| Compound | Space group | Case | Functional | Remark | Volume [Å³ per atom] |
|---|---|---|---|---|---|
| PtCo2CuAl4 | R-3m | - | PET-OMat-S (machine-learned potential) | - | 13 |
| NiCu | P3m1 | under 2 GPa | PBEsol | - | 11 |
| SnTe₃ | P4/nmm | - | r2SCAN-L | - | 33 |
| HfZr₂Ti₂O₁₀ | R3m | - | r2SCAN | - | 10 |
| HfW₄Se₁₀ | P-3m1 | - | rev-vdW-DF2 | - | 21 |
| Cr₄Al | I4/m | - | PBEsol | - | 12 |
| Co₄CdIn₃ | P4/mmm | - | PET-OMat-S (machine-learned potential) | - | 15 |
| C₈H₂I₄O₄ | C2/m | - | rVV10 | - | 20 |
| RbPbI₃ | R-3c | - | r2SCAN+SOC | - | 48 |
| V₂Au₃Zn | P4/mmm | - | PET-OMat-S (machine-learned potential) | not the ground state | 16 |
| Cd₃Zn₃SSe₅ | P3m1 | - | vdW-DF-cx | - | 26 |
| La₂NiGa₁₀ | I4/mmm | biaxial ε∥ = +1%, (100) plane | PET-OMAD-S (machine-learned potential) | - | 19 |
| BaCa3Ge4O12 | Pm | - | rigid-ion Morse (force field) | doubtful | 11 |
| Ge₄Si₇C | P3m1 | biaxial ε∥ = -0.75%, (0001) plane | PBEsol | - | 19 |
| TlGaSTe | P3m1 | - | rev-vdW-DF2 | - | 29 |
| IrB₂ | Pmmn | - | r2SCAN | - | 10 |